According to PBEsol + Landauer transport, C segregated at the fcc Cu Σ5 (210)[001] symmetric tilt GB (interstitial, 3.5 solute atoms/nm²) (remark: the same calculation in r2SCAN missed its lab check on pure metals' clean boundaries) has a specific resistance added to the clean boundary's of 0.26 fΩ m², a specific resistance of 0.400 fΩ m², a mean electron reflection probability of 31.7 % and a Landauer conductance per area of 0.7920 ×10¹⁵ S/m².
At the r2SCAN + Landauer transport level, Cu at the (11-21)[1-100] symmetric tilt grain boundary in hcp Ru (substituting for Ru, 4.77 solute atoms per nm²) (remark: this method missed its lab check on pure metals' clean boundaries; may not be converged) shows a specific resistance added to the clean boundary's of 0.179 fΩ m², a specific resistance of 0.575 fΩ m², a mean electron reflection probability of 47.5 % and a Landauer conductance per area of 0.8258 ×10¹⁵ S/m².
According to PBEsol + Landauer transport, fluorine at a Σ5 (001) twist boundary in body-centered cubic molybdenum (interstitial, 1.01 solute atoms/nm²) (remark: the same calculation in r2SCAN missed its lab check on pure metals' clean boundaries; may not be converged) has a specific resistance added to the clean boundary's of 0.060 fΩ m², a specific resistance of 1.13 fΩ m², a mean electron reflection probability of 59.0 % and a Landauer conductance per area of 0.5210 ×10¹⁵ S/m².
At the r2SCAN + Landauer transport level, S occupying Al sites at a symmetric tilt boundary in CsCl-type NiAl (Σ = 5, boundary plane (310), tilt axis [001]) (solute coverage 1.29 atoms/nm²) (remark: this method missed its lab check on pure metals' clean boundaries; may not be converged) shows a specific resistance added to the clean boundary's of 0.248 fΩ m², a specific resistance of 0.823 fΩ m², a mean electron reflection probability of 45.2 % and a Landauer conductance per area of 0.5488 ×10¹⁵ S/m².
At the LAK + Landauer transport level, Cl substituting for Al at the Σ3 (111)[1-10] symmetric tilt grain boundary in CsCl-type RuAl (6.49 solute atoms per nm²) (remark: the same calculation in r2SCAN missed its lab check on pure metals' clean boundaries; the solute changed the boundary's structure; may not be converged) shows a specific resistance added to the clean boundary's of 0.76 fΩ m², a specific resistance of 2.29 fΩ m², a mean electron reflection probability of 76.1 % and a Landauer conductance per area of 0.3319 ×10¹⁵ S/m².